{"compound": "C6H12Ga4O18P6", "space_group": "P-1", "system": "(011) surface, ending in half a plane of O over O, P, H, GaHO, half a plane of O and C, from the bulk band edges", "method": "HSE06 hybrid DFT", "electron affinity χ [eV]": 4.65}
{"compound": "Pb2O(SO4)", "space_group": "C2/m", "system": "(001) surface, ending in O over S, from the bulk band edges", "method": "HSE06 hybrid DFT", "electron affinity χ [eV]": 3.62}
{"compound": "BiGaPt2Ti2", "space_group": "I-42d, no. 122", "system": "(112) surface, Ti-terminated, with Ti and Pt beneath, from the bulk band edges", "method": "HSE06 hybrid DFT", "electron affinity χ [eV]": 2.97}
{"compound": "MgAg2GeTe4", "space_group": "I-42m, no. 121", "system": "(110) surface, MgGeTe2-terminated, with Te beneath, from the bulk band edges", "method": "HSE06 hybrid DFT", "electron affinity χ [eV]": 4.47}
{"compound": "Ga3Bi5Cl12", "space_group": "R-3c, no. 167", "system": "(0001) surface, Bi-terminated, with 3 Cl beneath, from the bulk band edges", "method": "r2SCAN+rVV10", "electron affinity χ [eV]": 4.54}
{"compound": "wurtzite SiC", "system": "(11-20) surface, SiC-terminated, with SiC beneath, from the bulk band edges", "method": "HSE06 hybrid DFT", "electron affinity χ [eV]": 3.06, "experiment": "SiC (6H, P63mc): electron affinity 3.8 eV"}
{"compound": "SrV2O6", "space_group": "C2/c", "system": "(100) surface, ending in half a plane of O over O, V, half a plane of O and Sr, from the bulk band edges", "method": "HSE06 hybrid DFT", "electron affinity χ [eV]": 4.76}
{"compound": "rankinite (Ca3Si2O7)", "system": "(010) surface, Ca-terminated, with Ca, Ca and 3 O beneath, from the bulk band edges", "method": "r2SCAN meta-GGA", "electron affinity χ [eV]": 0.27}
{"compound": "GaCuTeSe", "space_group": "Cc, no. 9", "system": "(110) surface, Se-terminated, with Ga, Se and Ga beneath, from the bulk band edges", "method": "r2SCAN+rVV10", "electron affinity χ [eV]": 4.47}
{"compound": "ZnCdGe2As4", "space_group": "I-4, no. 82", "system": "(001) surface, terminated by a half-occupied layer of As, with CdGe beneath, from the bulk band edges", "method": "HSE06 hybrid DFT", "electron affinity χ [eV]": 4.54}
{"compound": "Zr3Y4O12", "space_group": "P-1, no. 2", "system": "(001) surface, terminated by 2 O, with Zr beneath, from the bulk band edges", "method": "r2SCAN meta-GGA", "electron affinity χ [eV]": 2.21}
{"compound": "NiSrC2", "space_group": "Amm2, no. 38", "system": "(102) surface, Ni-terminated, with Sr beneath, from the bulk band edges", "method": "HSE06 hybrid DFT", "electron affinity χ [eV]": 2.90}